Relaxed structures from a DFT study of Ru(C2H5)Cp(CO)2 adsorbed on Ru(10-15) precovered with 4.1 C2H5 per nm²

They can include metastable forms and reference structures, such as a clean host or a free molecule. Learned potentials proposed many of the starting structures, and made any amorphous part.

A slab (C23H45O2Ru101), relaxed in rev-vdW-DF2 with the first 50 atoms held:
171
Lattice="14.2115 0 0 -6.4626 11.9131 0 0 0 30" pbc="T T F"
Ru 7.378 0.919 6
Ru 6.086 3.301 6
Ru 4.793 5.684 6
Ru 3.501 8.067 6
Ru 2.208 10.449 6
Ru 0.273 0.148 6.134
Ru -1.02 2.53 6.134
Ru -2.312 4.913 6.134
Ru -3.605 7.296 6.134
Ru -4.897 9.678 6.134
Ru 4.793 1.058 6.803
Ru 3.501 3.441 6.803
Ru 2.208 5.824 6.803
Ru 0.916 8.206 6.803
Ru -0.377 10.589 6.803
Ru 11.899 0.287 6.937
Ru 10.607 2.67 6.937
Ru 9.314 5.053 6.937
Ru 8.022 7.435 6.937
Ru 6.729 9.818 6.937
Ru 2.208 1.198 7.607
Ru 0.916 3.581 7.607
Ru -0.377 5.963 7.607
Ru -1.669 8.346 7.607
Ru -2.962 10.729 7.607
Ru 9.314 0.427 7.741
Ru 8.022 2.81 7.741
Ru 6.729 5.192 7.741
Ru 5.437 7.575 7.741
Ru 4.144 9.957 7.741
Ru -0.377 1.338 8.411
Ru -1.669 3.72 8.411
Ru -2.962 6.103 8.411
Ru -4.254 8.485 8.411
Ru -5.547 10.868 8.411
Ru 6.729 0.567 8.544
Ru 5.437 2.949 8.544
Ru 4.144 5.332 8.544
Ru 2.852 7.714 8.544
Ru 1.559 10.097 8.544
Ru 11.25 1.477 9.214
Ru 9.957 3.86 9.214
Ru 8.665 6.242 9.214
Ru 7.372 8.625 9.214
Ru 6.08 11.008 9.214
Ru 4.144 0.706 9.348
Ru 2.852 3.089 9.348
Ru 1.559 5.471 9.348
Ru 0.267 7.854 9.348
Ru -1.026 10.237 9.348
Ru 8.668 1.621 10.022
Ru 7.383 4.003 10.004
Ru 6.079 6.388 10.007
Ru 4.787 8.762 10.006
Ru 3.499 11.148 10.014
Ru 1.571 0.835 10.118
Ru 0.294 3.212 10.127
Ru -1.024 5.626 10.133
Ru -2.319 7.989 10.12
Ru -3.613 10.362 10.126
Ru 6.061 1.765 10.804
Ru 4.813 4.147 10.78
Ru 3.479 6.523 10.782
Ru 2.21 8.902 10.787
Ru 0.917 11.285 10.776
Ru 13.185 0.991 10.94
Ru 11.87 3.345 10.943
Ru 10.607 5.745 10.948
Ru 9.297 8.129 10.941
Ru 8.017 10.528 10.947
Ru 3.467 1.895 11.623
Ru 2.189 4.291 11.621
Ru 0.893 6.668 11.643
Ru -0.413 9.011 11.644
Ru -1.718 11.423 11.56
Ru 10.581 1.116 11.719
Ru 9.276 3.496 11.714
Ru 7.987 5.881 11.739
Ru 6.695 8.273 11.72
Ru 5.418 10.655 11.702
Ru -0.392 4.398 12.287
Ru -2.986 9.146 12.331
Ru 0.858 2.021 12.405
Ru -1.762 6.739 12.443
Ru -4.247 11.548 12.371
Ru 7.98 1.257 12.468
Ru 6.701 3.691 12.46
Ru 5.41 6.021 12.454
Ru 4.059 8.409 12.528
Ru 2.786 10.787 12.48
Ru 12.583 2.216 13.142
Ru 9.903 6.947 13.13
Ru 7.357 11.68 13.116
Ru 4.175 3.793 13.225
Ru 11.279 4.532 13.15
Ru 8.643 9.375 13.177
Ru 5.442 1.44 13.295
Ru 2.89 6.137 13.299
Ru 1.528 8.562 13.274
Ru 0.222 10.957 13.259
C 4.456 0.155 14.409
H 10.306 3.385 14.437
O -3.168 11.644 14.383
H 10.434 1.679 14.472
C 0.534 2.591 14.454
H 0.735 3.677 14.499
C 11.086 2.559 14.643
C -1.838 6.265 14.56
C 4.209 8.897 14.616
H 3.228 10.886 14.586
H 5.01 10.943 14.594
H -0.546 2.515 14.81
H 7.857 4.678 14.758
H -4.545 9.327 14.787
H -2.397 5.311 14.877
H 0.158 5.434 14.904
H 7.953 7.246 14.917
H 5.174 8.443 14.902
C 7.588 10.22 14.87
C 8.853 6.609 14.955
H -2.472 7.048 15.01
C 4.152 10.372 14.978
H 8.197 2.27 15.129
H 3.777 3.927 15.114
C 3.486 5.047 15.079
C 0.546 10.297 15.08
H 7.322 11.308 15.097
H 0.034 7.165 15.207
H 3.429 8.352 15.176
H -2.302 9.309 15.163
H 6.725 9.615 15.162
H 2.443 2.016 15.32
C -0.505 6.212 15.306
C 1.37 1.894 15.528
H 2.459 4.997 15.498
C 8.474 5.236 15.488
O 1.172 9.321 15.489
C -5.327 9.829 15.513
H 1.179 0.814 15.57
H 5.438 5.891 15.586
H 9.58 7.092 15.641
Ru 6.08 0.058 15.677
H 9.354 4.621 15.723
C 7.638 1.813 15.945
H -4.732 10.674 15.879
H 5.789 3.078 16.007
C 4.444 5.749 16.041
C 11.534 2.646 16.102
H 4.085 10.526 16.075
C -2.047 9.322 16.238
H 12.215 3.493 16.288
H 4.064 6.738 16.331
H 8.764 9.049 16.277
H 12.065 1.727 16.398
C 6.352 2.238 16.407
H 7.883 5.327 16.42
H -0.653 6.015 16.385
H -1.159 8.692 16.374
H 1.157 2.32 16.527
H 8.977 0.152 16.622
C 8.05 0.708 16.738
H 10.672 2.759 16.784
H -2.878 8.838 16.787
C -1.809 10.729 16.751
H -2.743 11.308 16.77
H 4.581 5.165 16.97
C 5.958 1.379 17.473
C 7.015 0.418 17.672
H -1.429 10.675 17.782
H 5.039 1.452 18.05
H 0.578 11.55 18.427

A slab (C23H45O2Ru101), relaxed in rev-vdW-DF2 with the first 50 atoms held:
171
Lattice="14.2115 0 0 -6.4626 11.9131 0 0 0 30" pbc="T T F"
Ru 7.378 0.919 6
Ru 6.086 3.301 6
Ru 4.793 5.684 6
Ru 3.501 8.067 6
Ru 2.208 10.449 6
Ru 0.273 0.148 6.134
Ru -1.02 2.53 6.134
Ru -2.312 4.913 6.134
Ru -3.605 7.296 6.134
Ru -4.897 9.678 6.134
Ru 4.793 1.058 6.803
Ru 3.501 3.441 6.803
Ru 2.208 5.824 6.803
Ru 0.916 8.206 6.803
Ru -0.377 10.589 6.803
Ru 11.899 0.287 6.937
Ru 10.607 2.67 6.937
Ru 9.314 5.053 6.937
Ru 8.022 7.435 6.937
Ru 6.729 9.818 6.937
Ru 2.208 1.198 7.607
Ru 0.916 3.581 7.607
Ru -0.377 5.963 7.607
Ru -1.669 8.346 7.607
Ru -2.962 10.729 7.607
Ru 9.314 0.427 7.741
Ru 8.022 2.81 7.741
Ru 6.729 5.192 7.741
Ru 5.437 7.575 7.741
Ru 4.144 9.957 7.741
Ru -0.377 1.338 8.411
Ru -1.669 3.72 8.411
Ru -2.962 6.103 8.411
Ru -4.254 8.485 8.411
Ru -5.547 10.868 8.411
Ru 6.729 0.567 8.544
Ru 5.437 2.949 8.544
Ru 4.144 5.332 8.544
Ru 2.852 7.714 8.544
Ru 1.559 10.097 8.544
Ru 11.25 1.477 9.214
Ru 9.957 3.86 9.214
Ru 8.665 6.242 9.214
Ru 7.372 8.625 9.214
Ru 6.08 11.008 9.214
Ru 4.144 0.706 9.348
Ru 2.852 3.089 9.348
Ru 1.559 5.471 9.348
Ru 0.267 7.854 9.348
Ru -1.026 10.237 9.348
Ru 8.672 1.621 10.032
Ru 7.381 4.004 10.011
Ru 6.074 6.388 10.017
Ru 4.791 8.761 10.021
Ru 3.508 11.145 10.034
Ru 1.559 0.839 10.127
Ru 0.267 3.226 10.114
Ru -1.024 5.614 10.107
Ru -2.308 8 10.122
Ru -3.615 10.379 10.125
Ru 6.074 1.756 10.792
Ru 4.803 4.147 10.765
Ru 3.485 6.507 10.792
Ru 2.213 8.92 10.79
Ru 0.911 11.282 10.797
Ru 13.172 0.981 10.949
Ru 11.867 3.363 10.942
Ru 10.609 5.72 10.941
Ru 9.295 8.145 10.924
Ru 8.005 10.499 10.927
Ru 3.461 1.885 11.604
Ru 2.161 4.281 11.615
Ru 0.893 6.65 11.626
Ru -0.39 9.044 11.641
Ru -1.711 11.421 11.585
Ru 10.579 1.11 11.716
Ru 9.288 3.503 11.729
Ru 8.001 5.878 11.716
Ru 6.741 8.282 11.701
Ru 5.437 10.645 11.731
Ru 0.86 2.03 12.33
Ru -0.421 4.421 12.315
Ru -1.677 6.797 12.317
Ru -2.997 9.172 12.324
Ru -4.293 11.551 12.418
Ru 7.985 1.248 12.479
Ru 6.701 3.657 12.451
Ru 5.372 6.027 12.538
Ru 4.086 8.38 12.497
Ru 2.811 10.757 12.486
Ru 12.593 2.26 13.12
Ru 10.037 6.94 13.083
Ru 4.155 3.746 13.202
Ru 1.58 8.528 13.235
Ru 8.779 9.322 13.165
Ru 7.37 11.815 13.157
Ru 5.429 1.434 13.265
Ru 11.291 4.626 13.267
Ru 2.779 6.089 13.383
Ru 0.327 10.941 13.351
C 4.373 0.289 14.49
H 11.288 1.891 14.498
H 6.987 6.728 14.462
H 5.164 8.602 14.461
O -3.251 11.798 14.485
C 5.913 6.529 14.553
H -0.571 6.871 14.713
C 11.23 3.012 14.785
H 10.129 3.059 14.867
H -3.664 7.06 14.908
H -2.289 9.47 14.937
H 1.496 3.424 14.961
H 4.306 3.975 15.03
C 3.328 4.636 15.034
H 0.23 5.331 15.014
C 10.592 5.897 14.981
C 1.583 7.063 15.009
C 13.467 0.296 15.19
H 8.481 5.371 15.204
H 5.801 5.635 15.188
C 5.197 7.723 15.162
H 1.443 8.193 15.159
C 8.307 8.947 15.166
H 7.317 9.432 15.18
C 1.044 10.922 15.2
C 0.236 6.395 15.296
H 8.136 7.874 15.327
H 6.957 3.317 15.363
H -0.641 8.984 15.36
H -0.649 1.353 15.485
H -2.668 5.838 15.538
H 4.163 7.507 15.456
H 5.642 10.515 15.502
H -6.264 11.732 15.527
H 11.308 0.163 15.554
Ru 6.029 0.386 15.667
C 2.224 3.805 15.698
H 3.721 5.415 15.707
C 9.392 5.446 15.815
H 2.29 6.89 15.836
C -1.592 9.333 15.784
C 5.779 11.557 15.821
O 1.931 10.471 15.867
H -1.188 3.379 15.996
H -4.568 10.492 15.993
H 8.81 1.498 16.117
C 6.826 2.542 16.116
C 11.941 3.224 16.122
H 5.717 8.11 16.06
H 2.633 2.918 16.212
C -4.993 9.511 16.248
H 9.555 4.46 16.273
H 1.677 4.398 16.445
H -0.034 6.47 16.366
H -1.995 8.513 16.408
H -4.149 8.837 16.445
C 7.807 1.598 16.525
H 9.188 6.154 16.637
C -1.416 10.598 16.596
H 11.553 4.104 16.652
H 11.804 2.357 16.792
H 4.702 2.847 16.804
C 5.635 2.295 16.876
H 5.857 11.553 16.925
H -2.389 10.967 16.953
H 8.66 9.625 17.197
C 7.227 0.761 17.532
H -0.783 10.385 17.473
C 5.887 1.211 17.758
H 1.259 11.843 18.025
H 5.179 0.789 18.466

A slab (C23H45O2Ru101), relaxed in rev-vdW-DF2 with the first 50 atoms held:
171
Lattice="14.2115 0 0 -6.4626 11.9131 0 0 0 30" pbc="T T F"
Ru 7.378 0.919 6
Ru 6.086 3.301 6
Ru 4.793 5.684 6
Ru 3.501 8.067 6
Ru 2.208 10.449 6
Ru 0.273 0.148 6.134
Ru -1.02 2.53 6.134
Ru -2.312 4.913 6.134
Ru -3.605 7.296 6.134
Ru -4.897 9.678 6.134
Ru 4.793 1.058 6.803
Ru 3.501 3.441 6.803
Ru 2.208 5.824 6.803
Ru 0.916 8.206 6.803
Ru -0.377 10.589 6.803
Ru 11.899 0.287 6.937
Ru 10.607 2.67 6.937
Ru 9.314 5.053 6.937
Ru 8.022 7.435 6.937
Ru 6.729 9.818 6.937
Ru 2.208 1.198 7.607
Ru 0.916 3.581 7.607
Ru -0.377 5.963 7.607
Ru -1.669 8.346 7.607
Ru -2.962 10.729 7.607
Ru 9.314 0.427 7.741
Ru 8.022 2.81 7.741
Ru 6.729 5.192 7.741
Ru 5.437 7.575 7.741
Ru 4.144 9.957 7.741
Ru -0.377 1.338 8.411
Ru -1.669 3.72 8.411
Ru -2.962 6.103 8.411
Ru -4.254 8.485 8.411
Ru -5.547 10.868 8.411
Ru 6.729 0.567 8.544
Ru 5.437 2.949 8.544
Ru 4.144 5.332 8.544
Ru 2.852 7.714 8.544
Ru 1.559 10.097 8.544
Ru 11.25 1.477 9.214
Ru 9.957 3.86 9.214
Ru 8.665 6.242 9.214
Ru 7.372 8.625 9.214
Ru 6.08 11.008 9.214
Ru 4.144 0.706 9.348
Ru 2.852 3.089 9.348
Ru 1.559 5.471 9.348
Ru 0.267 7.854 9.348
Ru -1.026 10.237 9.348
Ru 8.681 1.637 10.035
Ru 7.399 3.996 10.019
Ru 6.08 6.382 10.011
Ru 4.798 8.77 10.021
Ru 3.495 11.146 10.019
Ru 1.552 0.841 10.119
Ru 0.268 3.224 10.116
Ru -1.027 5.625 10.112
Ru -2.312 7.985 10.11
Ru -3.614 10.378 10.118
Ru 6.054 1.758 10.806
Ru 4.798 4.147 10.789
Ru 3.484 6.509 10.8
Ru 2.211 8.921 10.767
Ru 0.904 11.264 10.809
Ru 13.171 0.979 10.909
Ru 10.596 5.737 10.931
Ru 9.314 8.123 10.919
Ru 7.993 10.513 10.927
Ru 11.865 3.377 10.971
Ru 3.448 1.876 11.609
Ru 2.182 4.259 11.61
Ru 0.913 6.633 11.636
Ru -0.417 9.034 11.649
Ru -1.725 11.411 11.592
Ru 10.591 1.093 11.72
Ru 8.011 5.914 11.708
Ru 6.704 8.266 11.719
Ru 5.424 10.659 11.729
Ru 9.262 3.487 11.857
Ru 0.846 2.017 12.33
Ru -0.365 4.413 12.303
Ru -2.981 9.166 12.299
Ru -1.75 6.769 12.41
Ru -4.313 11.54 12.362
Ru 7.97 1.2 12.473
Ru 6.711 3.679 12.478
Ru 5.399 6.009 12.462
Ru 4.13 8.396 12.474
Ru 2.812 10.768 12.469
Ru 12.585 2.216 13.095
Ru 9.912 7.049 13.134
Ru 8.638 9.273 13.088
Ru 7.368 11.729 13.147
Ru 4.153 3.772 13.234
Ru 11.423 4.537 13.248
Ru 1.572 8.526 13.209
Ru 5.353 1.407 13.308
Ru 2.927 6.244 13.387
Ru 0.296 10.929 13.362
C 8.642 3.519 13.936
H 7.591 3.932 14.21
C 4.202 0.171 14.348
H 9.247 4.369 14.333
O -3.444 11.707 14.332
H 8.052 1.475 14.54
H 9.828 1.774 14.547
H 4.656 8.926 14.516
C -1.885 6.643 14.56
C 8.854 2.241 14.733
H 6.976 6.722 14.781
H 11.966 2.066 14.921
H 0.146 5.928 14.892
H -2.503 7.496 14.891
H -0.038 7.696 14.915
C 8.898 7.762 14.897
C 11.912 3.22 15.015
H 4.469 4.104 15.038
H -2.42 5.746 14.984
C 2.833 7.736 14.983
H 2.098 8.643 14.996
H 8.49 8.848 14.972
H -1.728 9.57 14.963
C 3.651 4.955 15.063
C -0.515 6.744 15.215
C 0.946 11.051 15.226
C 7.578 11.835 15.245
H 1.999 3.562 15.392
C 4.165 8.373 15.363
H -0.084 0.985 15.527
H 10.908 3.306 15.461
C 7.809 6.865 15.49
H -5.661 11.368 15.48
H -0.242 3.691 15.594
H 4.245 5.688 15.63
H 9.755 7.834 15.59
Ru 5.63 0.111 15.717
H 8.217 5.87 15.729
H 4.899 7.63 15.708
H 5.442 11.552 15.682
H 8.751 2.398 15.823
H 2.409 7.165 15.828
H 6.403 10.068 15.753
C 2.476 4.425 15.884
O 1.893 10.816 15.923
C -1.24 3.615 16.042
H 1.701 5.194 16.015
C -1.528 9.963 15.975
C 6.426 11.146 15.969
H 4.036 9.144 16.143
H 6.592 3.003 16.214
H -0.577 6.74 16.322
H 7.4 7.288 16.426
H -0.664 9.408 16.371
H 3.965 2.424 16.466
H -1.476 4.58 16.513
H -3.621 10.297 16.521
C 6.18 2.147 16.741
C 4.786 1.852 16.881
H -1.185 2.865 16.852
H 2.789 4.12 16.899
H -3.011 8.66 16.856
C -2.74 9.733 16.864
H 6.522 11.26 17.067
C 6.905 1.127 17.413
H 7.986 1.023 17.454
C 4.65 0.655 17.635
H 3.711 0.2 17.928
C 5.976 0.186 17.942
H -2.55 9.986 17.918
H -0.234 11.203 18.503

A slab (C23H45O2Ru101), relaxed in rev-vdW-DF2 with the first 50 atoms held:
171
Lattice="14.2115 0 0 -6.4626 11.9131 0 0 0 30" pbc="T T F"
Ru 7.378 0.919 6
Ru 6.086 3.301 6
Ru 4.793 5.684 6
Ru 3.501 8.067 6
Ru 2.208 10.449 6
Ru 0.273 0.148 6.134
Ru -1.02 2.53 6.134
Ru -2.312 4.913 6.134
Ru -3.605 7.296 6.134
Ru -4.897 9.678 6.134
Ru 4.793 1.058 6.803
Ru 3.501 3.441 6.803
Ru 2.208 5.824 6.803
Ru 0.916 8.206 6.803
Ru -0.377 10.589 6.803
Ru 11.899 0.287 6.937
Ru 10.607 2.67 6.937
Ru 9.314 5.053 6.937
Ru 8.022 7.435 6.937
Ru 6.729 9.818 6.937
Ru 2.208 1.198 7.607
Ru 0.916 3.581 7.607
Ru -0.377 5.963 7.607
Ru -1.669 8.346 7.607
Ru -2.962 10.729 7.607
Ru 9.314 0.427 7.741
Ru 8.022 2.81 7.741
Ru 6.729 5.192 7.741
Ru 5.437 7.575 7.741
Ru 4.144 9.957 7.741
Ru -0.377 1.338 8.411
Ru -1.669 3.72 8.411
Ru -2.962 6.103 8.411
Ru -4.254 8.485 8.411
Ru -5.547 10.868 8.411
Ru 6.729 0.567 8.544
Ru 5.437 2.949 8.544
Ru 4.144 5.332 8.544
Ru 2.852 7.714 8.544
Ru 1.559 10.097 8.544
Ru 11.25 1.477 9.214
Ru 9.957 3.86 9.214
Ru 8.665 6.242 9.214
Ru 7.372 8.625 9.214
Ru 6.08 11.008 9.214
Ru 4.144 0.706 9.348
Ru 2.852 3.089 9.348
Ru 1.559 5.471 9.348
Ru 0.267 7.854 9.348
Ru -1.026 10.237 9.348
Ru 8.67 1.618 10.021
Ru 7.38 4.005 10.023
Ru 6.091 6.386 10.023
Ru 4.79 8.772 10.017
Ru 3.492 11.149 10.018
Ru 1.561 0.853 10.111
Ru 0.27 3.236 10.118
Ru -1.022 5.609 10.111
Ru -2.319 8.002 10.112
Ru -3.605 10.371 10.114
Ru 6.085 1.766 10.797
Ru 4.773 4.134 10.795
Ru 3.506 6.529 10.775
Ru 2.193 8.899 10.785
Ru 0.915 11.292 10.794
Ru 13.175 0.985 10.936
Ru 11.883 3.353 10.928
Ru 10.596 5.746 10.947
Ru 9.293 8.126 10.928
Ru 8.023 10.504 10.941
Ru 3.478 1.883 11.607
Ru 2.203 4.247 11.645
Ru 0.884 6.655 11.646
Ru -0.399 9.033 11.621
Ru -1.696 11.415 11.64
Ru 10.613 1.136 11.705
Ru 9.299 3.501 11.726
Ru 7.997 5.883 11.724
Ru 6.711 8.271 11.725
Ru 5.42 10.648 11.712
Ru 0.865 2.03 12.334
Ru -0.436 4.405 12.347
Ru -1.684 6.805 12.311
Ru -3.025 9.165 12.35
Ru -4.262 11.565 12.313
Ru 7.946 1.253 12.488
Ru 6.678 3.626 12.478
Ru 5.412 6.025 12.467
Ru 4.073 8.397 12.469
Ru 2.826 10.807 12.529
Ru 11.268 4.681 13.142
Ru 10.012 6.95 13.118
Ru 8.706 9.44 13.139
Ru 7.429 11.697 13.107
Ru 12.641 2.244 13.164
Ru 2.865 6.173 13.226
Ru 5.445 1.407 13.255
Ru 1.591 8.537 13.284
Ru 0.246 10.933 13.255
Ru 4.178 3.862 13.381
H 4.539 11.642 14.415
C 3.483 11.349 14.521
H 9.087 1.458 14.611
H 5.875 6.432 14.785
C 10.46 5.56 14.948
C 7.868 10.241 14.936
H 2.773 1.236 14.98
H 8.386 4.883 15.014
C 3.994 5.309 15.03
H 3.32 6.281 15.024
H 10.238 6.694 15.048
H 5.902 9.283 14.985
C 0.725 9.432 15.022
H 7.514 11.341 15.032
H 5.3 1.509 15.134
C 4.595 2.446 15.056
H -1.171 8.344 15.075
H 3.47 10.413 15.104
C 9.165 0.534 15.232
C 12.348 2.204 15.238
H 0.182 10.422 15.204
H 0.255 7.306 15.274
H 11.339 2.622 15.404
H 8.138 0.232 15.489
H 12.309 1.141 15.538
H -2.816 5.506 15.539
C -0.168 8.296 15.526
H -5.421 10.298 15.54
H -3.074 10.801 15.532
C 3.234 2.016 15.607
H 2.524 2.859 15.629
C 9.308 4.801 15.609
C 5.336 5.83 15.55
C 6.811 9.359 15.601
H 1.649 9.539 15.62
H 9.539 3.729 15.702
H -0.741 4.017 15.741
H 7.197 8.337 15.742
H 5.131 3.11 15.752
H 3.465 4.732 15.807
H 6.007 5.006 15.833
H 0.196 2.517 15.888
C -0.801 2.957 16.035
H 9.666 0.848 16.169
H 5.21 6.49 16.428
C -2.783 10.368 16.488
H 3.316 1.628 16.638
H 9.101 5.184 16.625
H -0.269 8.331 16.625
H 6.525 9.754 16.593
H -4.154 8.585 16.67
H -1.022 2.914 17.119
C -3.355 9.192 17.09
H -1.123 11.706 17.167
C -1.75 10.834 17.341
O 0.043 0.132 17.729
C -5.383 11.62 18.037
C -2.652 8.935 18.3
C -1.668 9.949 18.475
Ru -3.714 10.959 18.517
H -2.859 8.124 18.994
H -0.96 10.024 19.297
C 3.094 0.6 19.471
H 9.056 9.2 19.907
O 3.359 1.584 20.027
C -4.637 10.099 20.275
H 7.754 11.287 20.515
H -3.789 9.769 20.896
C -5.586 10.955 21.098
H -5.093 11.855 21.494
H 8.24 10.387 21.963

A slab (C23H45O2Ru101), relaxed in rev-vdW-DF2 with the first 50 atoms held:
171
Lattice="14.2115 0 0 -6.4626 11.9131 0 0 0 30" pbc="T T F"
Ru 7.378 0.919 6
Ru 6.086 3.301 6
Ru 4.793 5.684 6
Ru 3.501 8.067 6
Ru 2.208 10.449 6
Ru 0.273 0.148 6.134
Ru -1.02 2.53 6.134
Ru -2.312 4.913 6.134
Ru -3.605 7.296 6.134
Ru -4.897 9.678 6.134
Ru 4.793 1.058 6.803
Ru 3.501 3.441 6.803
Ru 2.208 5.824 6.803
Ru 0.916 8.206 6.803
Ru -0.377 10.589 6.803
Ru 11.899 0.287 6.937
Ru 10.607 2.67 6.937
Ru 9.314 5.053 6.937
Ru 8.022 7.435 6.937
Ru 6.729 9.818 6.937
Ru 2.208 1.198 7.607
Ru 0.916 3.581 7.607
Ru -0.377 5.963 7.607
Ru -1.669 8.346 7.607
Ru -2.962 10.729 7.607
Ru 9.314 0.427 7.741
Ru 8.022 2.81 7.741
Ru 6.729 5.192 7.741
Ru 5.437 7.575 7.741
Ru 4.144 9.957 7.741
Ru -0.377 1.338 8.411
Ru -1.669 3.72 8.411
Ru -2.962 6.103 8.411
Ru -4.254 8.485 8.411
Ru -5.547 10.868 8.411
Ru 6.729 0.567 8.544
Ru 5.437 2.949 8.544
Ru 4.144 5.332 8.544
Ru 2.852 7.714 8.544
Ru 1.559 10.097 8.544
Ru 11.25 1.477 9.214
Ru 9.957 3.86 9.214
Ru 8.665 6.242 9.214
Ru 7.372 8.625 9.214
Ru 6.08 11.008 9.214
Ru 4.144 0.706 9.348
Ru 2.852 3.089 9.348
Ru 1.559 5.471 9.348
Ru 0.267 7.854 9.348
Ru -1.026 10.237 9.348
Ru 8.678 1.621 10.022
Ru 7.378 3.997 10.008
Ru 6.065 6.389 10.023
Ru 4.793 8.765 10.019
Ru 3.499 11.147 10.027
Ru 1.561 0.836 10.118
Ru 0.27 3.224 10.112
Ru -1.015 5.611 10.114
Ru -2.315 7.994 10.116
Ru -3.602 10.384 10.124
Ru 6.068 1.744 10.803
Ru 4.788 4.153 10.792
Ru 3.476 6.526 10.78
Ru 2.221 8.923 10.769
Ru 0.896 11.276 10.822
Ru 13.165 0.998 10.945
Ru 9.292 8.133 10.906
Ru 8.011 10.491 10.903
Ru 11.875 3.355 10.984
Ru 10.599 5.734 10.969
Ru 3.451 1.898 11.578
Ru 2.176 4.271 11.598
Ru 0.92 6.622 11.648
Ru -0.398 9.03 11.601
Ru -1.691 11.401 11.617
Ru 10.585 1.106 11.706
Ru 9.295 3.509 11.683
Ru 8.007 5.906 11.692
Ru 6.729 8.289 11.716
Ru 5.437 10.646 11.741
Ru 0.906 2.033 12.308
Ru -0.386 4.399 12.311
Ru -1.671 6.799 12.307
Ru -3.019 9.134 12.326
Ru -4.318 11.55 12.38
Ru 8.023 1.246 12.497
Ru 6.657 3.66 12.467
Ru 5.429 5.955 12.543
Ru 4.118 8.401 12.463
Ru 2.805 10.754 12.482
Ru 8.746 9.324 13.133
Ru 7.335 11.776 13.108
Ru 12.618 2.23 13.201
Ru 4.089 3.778 13.239
Ru 11.347 4.616 13.191
Ru 10.096 6.947 13.167
Ru 1.598 8.54 13.208
Ru 5.377 1.442 13.325
Ru 2.856 6.229 13.397
Ru 0.281 10.889 13.446
H 7.869 5.904 13.942
H -0.812 9.566 13.984
C 6.901 5.342 14.084
H 7.298 4.248 14.165
H 10.153 3.467 14.316
O 2.887 0.106 14.446
C 4.052 0.499 14.382
C 7.14 0.817 14.508
H 10.529 1.834 14.461
C 11.046 2.801 14.619
O 8.218 1.415 14.735
H 1.259 3.518 14.823
H -2.24 9.921 14.863
C 13.574 0.66 15.04
C 3.057 4.748 15.036
H -2.457 5.477 14.977
C -3.291 6.26 15.018
H 1.914 8.621 15.008
H -0.812 1.772 15.139
H 3.754 3.811 15.109
C 2.552 7.63 15.071
H 4.497 8.651 15.088
C 8.167 8.828 15.074
H 7.12 9.171 15.134
C -1.153 10.009 15.07
H 8.141 7.734 15.177
H -2.699 7.146 15.303
H 0.404 0.561 15.404
C 1.68 4.27 15.509
C 6.413 5.628 15.507
H -0.72 7.926 15.542
H 11.539 0.034 15.56
Ru 5.638 0.119 15.635
H 0.955 5.099 15.553
H 6.188 6.695 15.628
H 5.506 5.058 15.739
H 3.532 5.381 15.802
H 1.918 7.05 15.765
C 3.807 8.138 15.785
H 6.303 10.708 15.834
H 9.317 5.021 15.851
C 6.114 11.788 15.891
C -0.714 8.914 16.039
H -5.047 10.552 15.999
C 11.383 3.004 16.096
C 9.941 5.884 16.126
H -4.145 9.035 16.127
C 9.053 9.467 16.14
H 12.05 3.86 16.276
H 7.181 5.361 16.254
H 4.357 7.312 16.255
H 9.27 6.72 16.362
H 0.304 9.077 16.419
H 11.874 2.119 16.513
H 1.737 3.824 16.52
H 3.553 8.864 16.581
H 10.465 3.163 16.685
H 5.694 2.859 16.862
H -1.398 8.854 16.901
H 12.644 0.151 16.96
H 3.402 1.428 17.094
H 10.471 5.625 17.059
C 5.616 1.819 17.168
H 8.634 9.304 17.153
C 4.408 1.063 17.29
H 7.76 1.221 17.441
C 6.707 0.953 17.486
C -1.71 11.647 17.67
H -2.413 10.835 17.84
C -0.277 11.577 17.79
H 0.301 10.708 18.088
